First-principles data

[r2SCAN] C (Fd-3m), carbon self-interstitial, defect charge +1, point symmetry 222, nearly -42m: carbon–carbon bond distance (shortest in the defect centre) = 1.280 Å, total spin magnetic moment = 1 μ_B